Calculated properties

Q: What does LC-ωPBE-D3(BJ)/SMD//B3LYP-D4 give for the acid hydrolysis of the Si-N bond in the silicon oxynitride cluster model Si(OSiH3)3-NHSiH3 by aqueous H3O⁺ (microsolvated by 3 extra waters, 1 mol/L etchant, associative route) (remark: this method missed its lab check)?
A: The relative Gibbs energy of the pre-reactive complex (25 °C, separated reactants as zero) is 36.3 kJ mol⁻¹, the G(TS1) − G(separated reactants) for Si–O formation at 25 °C is 54.5 kJ mol⁻¹, the relative Gibbs energy of the intermediate adduct (25 °C, separated reactants taken as zero) is 35.4 kJ mol⁻¹, the ΔG‡ of the second TS (Si–N scission with H transfer, 25 °C) measured from the separated reactants is 51.1 kJ mol⁻¹ and the Gibbs free energy of the product complex relative to the separated reactants at 25 °C is -21.7 kJ mol⁻¹.

Task: estimate the ωB97M-V/C-PCM//B3LYP-D4 result for the aqueous cleavage of the Si-Si bond of Si(OH)F-Si on an edge of a ten-atom cage cut from silicon and capped with H, as on a (100) face (a cluster model of silicon) by F⁻ (3 further explicit waters, etchant at 1 mol/L, associative path) (remark: this method missed its lab check).
Answer: relative Gibbs energy of the pre-reactive complex (25 °C, separated reactants as zero) 16.5 kJ mol⁻¹, Gibbs free energy of the first intermediate (adduct) relative to the separated reactants at 25 °C -2.5 kJ mol⁻¹, Gibbs free energy change at 25 °C from the separated reactants to the second intermediate, with the bond broken and a new group bonded to the central atom 6.3 kJ mol⁻¹, Gibbs energy ΔG of transition state 3 (hydrogen transfer step) with respect to infinitely separated reactants at 25 °C 14.4 kJ mol⁻¹ and Gibbs free energy of the product complex relative to the separated reactants at 25 °C -105.5 kJ mol⁻¹

Q: What does PBE0-D3(BJ)/SMD//B3LYP-D4 give for the aqueous cleavage of the Si-N bond of Si(OH)3-N(SiH3)2 (a cluster model of silicon nitride) by H3PO4 with H3O⁺ (3 further explicit waters, etchant at 1 mol/L, its parts already together, associative path) (remark: this method missed its lab check)?
A: The relative Gibbs energy of the pre-reactive complex (25 °C, separated reactants as zero) is 6.4 kJ mol⁻¹, the G(TS1) − G(separated reactants) for Si–O formation at 25 °C is 54.4 kJ mol⁻¹, the relative Gibbs energy of the intermediate adduct (25 °C, separated reactants taken as zero) is 22.7 kJ mol⁻¹, the relative free energy of TS2 at 25 °C (Si-N cleavage, separated reactants taken as zero) is 32.0 kJ mol⁻¹ and the Gibbs free energy of the product complex relative to the separated reactants at 25 °C is -25.2 kJ mol⁻¹.

Task: estimate the ωB97M-V/SMD//B3LYP-D4 result for the aqueous cleavage of the Ge-H bond of Ge(GeH3)2(SiH3)-H (a cluster model of SiGe) by OH⁻ (3 further explicit waters, etchant at 1 mol/L, direct path with no adduct) (remark: this method missed its lab check).
Answer: relative Gibbs energy of the pre-reactive complex (25 °C, separated reactants as zero) 32.0 kJ mol⁻¹, relative Gibbs energy ΔG of the intermediate (bond cleaved, incoming group bound to the central atom, 25 °C, separated reactants as zero) 120.1 kJ mol⁻¹, Gibbs energy ΔG of transition state 2 (transfer of hydrogen) relative to the infinitely separated reactants at 25 °C 124.3 kJ mol⁻¹ and Gibbs free energy of the product complex relative to the separated reactants at 25 °C 26.4 kJ mol⁻¹

Q: What does ωB97M-V/SMD//B3LYP-D4 give for Si–C scission (cluster: SiF3-CH3, model for: low-k OSG, etchant: aq. NH2O⁻) (microsolvated by 3 extra waters, 1 mol/L etchant, associative route) (remark: this method missed its lab check)?
A: The relative Gibbs energy of the pre-reactive complex (25 °C, separated reactants as zero) is 29.8 kJ mol⁻¹, the Gibbs energy of activation for TS1 measured from the separated reactants (Si-O formation and H transfer, 25 °C) is 32.5 kJ mol⁻¹, the Gibbs free energy of the first intermediate (adduct) relative to the separated reactants at 25 °C is -58.4 kJ mol⁻¹, the Gibbs energy change from the separated reactants to transition state 2 (formation of the Si–O bond accompanied by hydrogen transfer) at 25 °C is 65.5 kJ mol⁻¹, the relative Gibbs energy of the adduct INT2 (25 °C, separated reactants as zero) is -23.2 kJ mol⁻¹ and the Gibbs energy of the third transition state relative to the separated reactants (Si-C breaks and H transfer, 25 °C) is 53.0 kJ/mol.

Q: What does LC-ωPBE-D3(BJ)/SMD//B3LYP-D4 give for the aqueous oxidation of the Si-H bond of Si(OH)F2-H by H2O2 (3 further explicit waters, etchant at 1 mol/L, multistep oxidation) (remark: this method missed its lab check)?
A: The relative Gibbs energy of the pre-reactive complex (25 °C, separated reactants as zero) is 23.2 kJ mol⁻¹, the relative Gibbs energy of the intermediate adduct (25 °C, separated reactants taken as zero) is 43.1 kJ mol⁻¹, the ΔG(25 °C) for separated reactants → TS2 (Si–H and O–O cleavage with H–O formation and H transfer) is 114.0 kJ mol⁻¹ and the Gibbs free energy of the product complex relative to the separated reactants at 25 °C is -435.8 kJ mol⁻¹.

Q: What does DLPNO-CCSD(T)/CBS//B3LYP-D4 plus ωB97M-V/SMD solvation give for Si–Si bond breaking by HF attack on Si(SiH3)2F-SiH3 in water (cluster model for Si) (microsolvated by 3 extra waters, 1 mol/L etchant, associative route) (remark: this method missed its lab check)?
A: The relative Gibbs energy of the pre-reactive complex (25 °C, separated reactants as zero) is 33.0 kJ mol⁻¹, the relative Gibbs energy of the intermediate adduct (25 °C, separated reactants taken as zero) is 54.6 kJ mol⁻¹ and the Gibbs free energy of the product complex relative to the separated reactants at 25 °C is -68.1 kJ mol⁻¹.

Task: estimate the r2SCAN-D4/SMD//B3LYP-D4 result for aqueous Si-C bond scission in Si(OSiH3)3-CH3 (low-k OSG cluster model) by 2 HF (extra explicit H2O: 3, etchant: 1 mol/L, preassociated, mechanism: associative) (remark: this method missed its lab check).
Answer: relative Gibbs energy of the pre-reactive complex (25 °C, separated reactants as zero) 31.8 kJ mol⁻¹, Gibbs energy of activation for TS1 measured from the separated reactants (Si-F formation and H transfer, 25 °C) 80.2 kJ mol⁻¹, relative Gibbs energy of the intermediate adduct (25 °C, separated reactants taken as zero) 67.3 kJ mol⁻¹, ΔG(25 °C) for separated reactants → TS2 (2 H transfers accompanying Si–C cleavage) 159.0 kJ mol⁻¹ and Gibbs free energy of the product complex relative to the separated reactants at 25 °C -66.5 kJ mol⁻¹

Q: What does ωB97M-V/C-PCM//B3LYP-D4 give for the aqueous reaction Ge(OH)3-OH + H3PO4 (Ge-O bond cleavage) (microsolvated by 3 extra waters, 1 mol/L etchant, associative route) (remark: this method missed its lab check)?
A: The relative Gibbs energy of the pre-reactive complex (25 °C, separated reactants as zero) is 6.4 kJ mol⁻¹, the Gibbs energy of activation for TS1 measured from the separated reactants (Ge-O formation and H transfer, 25 °C) is 25.3 kJ mol⁻¹, the Gibbs free energy of the first intermediate (adduct) relative to the separated reactants at 25 °C is 25.8 kJ mol⁻¹, the relative Gibbs energy of the adduct INT2 (25 °C, separated reactants as zero) is 21.1 kJ mol⁻¹, the relative free energy of TS2 at 25 °C (Ge-O cleavage, separated reactants taken as zero) is 18.6 kJ mol⁻¹ and the Gibbs free energy of the product complex relative to the separated reactants at 25 °C is 7.5 kJ mol⁻¹.

Q: What does ωB97M-V/SMD//B3LYP-D4 give for oxidation by aqueous H2O2 of the Ge–H bond in SiGe modeled as a GeH(SiH3)2–H cluster (microsolvated by 3 additional waters, 1 mol/L etchant, concerted oxidation) (remark: this method missed its lab check)?
A: The relative Gibbs energy of the pre-reactive complex (25 °C, separated reactants as zero) is 29.4 kJ mol⁻¹ and the Gibbs free energy of the product complex relative to the separated reactants at 25 °C is -328.9 kJ mol⁻¹.

Q: What does LC-ωPBE-D3(BJ)/SMD//B3LYP-D4 give for the aqueous oxidation of the Si-H bond of Si(OSiH3)3-H (a cluster model of silicon's native oxide) by peracetic acid with HF (3 further explicit waters, etchant at 1 mol/L, its parts already together, multistep oxidation) (remark: this method missed its lab check)?
A: The relative Gibbs energy of the pre-reactive complex (25 °C, separated reactants as zero) is 29.8 kJ mol⁻¹, the relative Gibbs energy of the intermediate adduct (25 °C, separated reactants taken as zero) is 73.8 kJ mol⁻¹, the Gibbs energy of the second transition state relative to the separated reactants (H-O forms, Si-H breaks, O-O breaks and 2 H transfers, 25 °C) is 127.1 kJ/mol and the Gibbs free energy of the product complex relative to the separated reactants at 25 °C is -434.0 kJ mol⁻¹.

Q: What does PBE0-D3(BJ)/SMD//B3LYP-D4 give for the aqueous cleavage of the Si-O bond of SiF3-OGe(OH)3 (a cluster model of SiGe's oxide) by HF (3 further explicit waters, etchant at 1 mol/L, associative path) (remark: this method missed its lab check)?
A: The relative Gibbs energy of the pre-reactive complex (25 °C, separated reactants as zero) is 13.4 kJ mol⁻¹, the G(TS1) − G(separated reactants) for Si–F formation at 25 °C is 31.9 kJ mol⁻¹, the Gibbs free energy of the first intermediate (adduct) relative to the separated reactants at 25 °C is -6.7 kJ mol⁻¹, the Gibbs energy change from the separated reactants to transition state 2 (formation of the Si–O bond accompanied by hydrogen transfer) at 25 °C is 19.7 kJ mol⁻¹, the relative Gibbs energy of the adduct INT2 (25 °C, separated reactants as zero) is 5.9 kJ mol⁻¹ and the Gibbs energy ΔG of transition state 3 (hydrogen transfer step) with respect to infinitely separated reactants at 25 °C is 5.9 kJ mol⁻¹.